Task: estimate the r²SCAN result for the strontium tantalum niobium oxide Sr2TaNbO7 (space group Amm2).
Answer: volume 14.1 Å³ per atom

Q: What does TM give for Mn3Ge (space group Pm-3n) (remark: doubtful)?
A: The volume is 11.5 Å³ per atom.

Q: What does GGA-PBEsol give for BiGaO3 (space group P21/c)?
A: The volume is 14.2 Å³ per atom.

Q: What does PET-OMat-S (machine-learned potential) give for Pd2Pt5Au3Ag (space group Cm)?
A: The volume is 16.3 Å³ per atom.

Task: estimate the BEEF-vdW result for Ti6CuAl2 (space group P-62m).
Answer: volume 16.5 Å³ per atom

Q: What does SevenNet-l3i5 (machine-learned potential) give for aluminium telluride (space group R-3)?
A: The volume is 27.3 Å³ per atom.

Q: What does HSE give for the lanthanum carbide LaC8 (space group P6/mmm)?
A: The volume is 11.2 Å³ per atom.

Q: What does GGA-PBEsol give for Au8Zn2Sn intermetallic (space group C2/m)?
A: The volume is 17.0 Å³ per atom.

Task: estimate the GGA-PBEsol result for the cadmium mercury sulfide Cd3HgS4 (space group Amm2).
Answer: volume 25.0 Å³ per atom

Q: What does r²SCAN give for Ge5Sb3 (space group Pm-3m)?
A: The volume is 23.0 Å³ per atom.

Task: estimate the MACE-MPA-0 (machine-learned potential) result for the barium silver silicide Ba2AgSi (space group R3m).
Answer: volume 41.0 Å³ per atom

Task: estimate the r²SCAN result for AlGaPSb (space group Pm).
Answer: volume 24.4 Å³ per atom